First-principles data

DFT-HSE06 run on CuMnSe3Sr (010) surface (space group P21/m), d_slab = 7.8 Å finished: calculated band gap = 0.00 eV
DFT-PBEsol run on Ir2MoRh (space group Cmcm), Mn-for-Rh substitution (Mn_Rh), site fraction 1/8 finished: density of states within about 0.4 eV of the Fermi level = 0.643 states/eV per atom
DFT-PBEsol run on AlZn4 (space group R-3m) finished: volume = 14.6 Å³/atom
revTPSS run on Ru2Al3 (space group I4/mmm), Mo substituting for Ru, 1 in 10 (remark: doubtful: it includes the strain energy of another functional's geometry) finished: substitution energy = 1.83 eV